DFT results

crystal	space group	functional	theoretical energy gap [eV]
Li5Ni3Mn2O10	P-1	r2SCAN+U	0.7
monoclinic CsK₃Mg₂Sn₂	Pm	HSE	0.5